DFT results

formula, symmetry, system, method, remark, isotropic ¹³⁹La hyperfine coupling a [MHz], axial ¹³⁹La hyperfine coupling b (A∥ = a + 2b) [MHz]
A-type La₂O₃, -, "Ge_La–N_O complex, charge +3, spin 1/2, on the O site with 4 La at a mean 2.39 Å, about C1 symmetry, nucleus: La with 6 O at 2.29 to 2.76 Å and 1 N at 2.71 Å, 2.71 Å from the atom with the most spin", DD-PBE0 on HSE06 geometries, the isotropic part lacks core polarization, -5.22, 4.06
m-HfO₂, -, "La_Hf–Cuᵢ complex, charge +1, spin 1/2, about C1 symmetry, nucleus: La with 7 O at 2.23 to 2.46 Å, part of the defect, 3.07 Å from the atom with the most spin", PBEsol on HSE06 geometries, hardly checked against measurements for such a metal; the isotropic part lacks core polarization, -5.21, 0.93
ordered Hf₀.₅Zr₀.₅O₂, Pc, "F_O–La_Zr complex, polar orthorhombic phase, Hf and Zr in alternate (001) planes, charge -1, spin 1/2, on the O site with 1 Hf and 2 Zr at a mean 2.11 Å, about C1 symmetry, nucleus: La with 7 O at 2.21 to 2.91 Å and 1 F at 2.45 Å, part of the defect, 4.02 Å from the atom with the most spin", r2SCAN on HSE06 geometries, hardly checked against measurements for such a metal; this charge is never the stable one; the isotropic part lacks core polarization, -0.91, 0.18